{"formula": "CaGe2O5", "sg": "P-1, triclinic", "case": "substitutional Br impurity at the O site (Br(O)) (site 1 of 5), substituted fraction x = 1/20", "xc": "LDA", "remark": "doubtful: it includes the strain energy of another functional's geometry", "substitution energy [eV]": 5.56}
{"formula": "Cu2HfSe2S", "sg": "P2_1/m, monoclinic", "xc": "LDA", "remark": "doubtful: it includes the strain energy of another functional's geometry", "formation energy [eV/atom]": -0.76}
{"formula": "Ni3B", "sg": "Cmcm", "case": "(100) surface, 5.4 Å film", "xc": "r2SCAN", "surface energy [J/m2]": 2.77}
{"formula": "Ru", "sg": "Fm-3m", "case": "(110) surface, 4.0 Å film", "xc": "r2SCAN", "work function [eV]": 4.36, "experimental value": "Ru (hexagonal close packed, P63/mmc): work function 4.71 eV"}
{"formula": "La3IrNi2Sn3", "sg": "P31m, trigonal", "case": "neutral Sn vacancy (V(Sn)), 27-atom cell, μi = μi(pure element)", "xc": "PBEsol", "formation energy [eV]": 2.86}
{"formula": "Hf6Zr2C4N", "sg": "C2/m, monoclinic", "xc": "r²SCAN+SOC", "calculated band gap [eV]": 0.00}
{"formula": "W3MoS3Te5", "sg": "P1, triclinic", "case": "neutral H in an interstitial position (H(i)), 24 atoms per supercell", "xc": "r²SCAN+rVV10", "largest shift of a host atom [Å]": 0.074}
{"formula": "HfSnS2Se2", "sg": "C2, monoclinic", "case": "substitutional P impurity at the S site (P(S)) (3-fold site), substituted fraction x = 1/8", "xc": "SevenNet-l3i5 (machine-learned potential)", "substitution energy [eV]": 1.52}
{"formula": "Si3Ge2Sn", "sg": "I-4m2, tetragonal", "xc": "LDA", "shear modulus (Hill average) [GPa]": 52.86, "Young's modulus (Hill average) [GPa]": 129.4, "elastic constant C11 [GPa]": 157.7, "elastic constant C12 [GPa]": 26.16, "elastic constant C13 [GPa]": 50.99}
{"formula": "ordered GaP0.75As0.25", "sg": "Pm, monoclinic", "case": "neutral P vacancy (V(P)) (site 2 of 6), 32-atom cell, μi = μi(pure element)", "xc": "SevenNet-l3i5 (machine-learned potential)", "formation energy [eV]": 2.67}
{"formula": "ScInAl2N4", "sg": "Pmm2", "case": "Pb substituting for Al (site 1 of 2), 1 in 8", "xc": "HSE06", "remark": "doubtful: it includes the strain energy of another functional's geometry", "substitution energy [eV]": 7.48}
{"formula": "Ba2CoN2", "sg": "C2/m, monoclinic", "case": "(010) face, 5.6 Å thick film", "xc": "HSE06", "remark": "doubtful: the cells may be in different spin or electronic states, so their differences needn't come from the stated change", "largest spin moment on one atom [μB]": 1.257}
{"formula": "Ti5MoCu2", "sg": "I4/mmm, tetragonal", "case": "(100) face, 8.9 Å thick film", "xc": "r2SCAN", "mean distance to the nearest neighbour [Å]": 2.587, "distance between the film's outermost nuclei [Å]": 6.895, "shortest distance between two atoms [Å]": 2.541}
{"formula": "Ca2MnO4", "sg": "Pbam, orthorhombic", "case": "(010) face, 4.6 Å thick film", "xc": "PBEsol+DMFT", "remark": "doubtful: the run may have ended in a false, metastable or unconverged electronic or spin state", "calculated band gap [eV]": 1.01}
{"formula": "Ba2NiTe4O10Cl2", "sg": "P-1, triclinic", "case": "neutral Te vacancy (V(Te)) (3-fold site), 38-atom cell, μi = μi(pure element)", "xc": "r2SCAN", "formation energy [eV]": 6.51}
{"formula": "Cu2Cr3SbS8", "sg": "R-3m, rhombohedral", "case": "neutral Cu vacancy (V(Cu)), 28-atom cell, μi = μi(pure element)", "xc": "HSE06", "remark": "doubtful: it includes the strain energy of another functional's geometry", "formation energy [eV]": 1.79}
{"formula": "CaPtGa6", "sg": "P4/mmm, tetragonal", "xc": "PBEsol", "density of states within about 0.4 eV of the Fermi level [states/eV per atom]": 0.287}
{"formula": "ordered GeSe0.5Te0.5", "sg": "R3m, rhombohedral", "case": "(11-20) face, 6.1 Å thick film", "xc": "vdW-DF3-opt2", "remark": "doubtful: it includes the strain energy of another functional's geometry", "surface energy [J/m2]": 0.52}
{"formula": "RbKAlF5", "sg": "Pmmm, orthorhombic", "case": "substitutional H impurity at the F site (H(F)) (2-fold site), substituted fraction x = 1/20", "xc": "HSE06", "calculated widest gap near the Fermi level [eV]": 6.761, "calculated gap between filled and empty levels [eV]": 6.761}
{"formula": "Ba2Pd3In", "sg": "R-3m, rhombohedral", "case": "neutral In on the Ba site (In(Ba)), 24-atom cell, μi = μi(pure element)", "xc": "r2SCAN", "formation energy [eV]": 0.06}
{"formula": "BaSrAl4O8", "sg": "Imm2, orthorhombic", "xc": "r2SCAN", "lattice constant a [Å]": 8.350, "lattice constant b [Å]": 9.114, "lattice constant c [Å]": 5.086}
{"formula": "SrPd3CuB", "sg": "P6/mmm, hexagonal", "case": "neutral B vacancy (V(B)), 36-atom cell, μi = μi(pure element)", "xc": "HSE06", "remark": "doubtful: it includes the strain energy of another functional's geometry", "formation energy [eV]": 0.66}
{"formula": "BaIrGa2", "sg": "R-3m, rhombohedral", "case": "(11-20) face, 8.6 Å thick film", "xc": "PBEsol", "density of states within about 0.2 eV of the Fermi level [states/eV per atom]": 0.763}
{"formula": "HfPd5In4", "sg": "P4/mmm, tetragonal", "case": "(110) face, 4.7 Å thick film", "xc": "PET-OMat-S (machine-learned potential)", "surface energy [J/m2]": 0.85}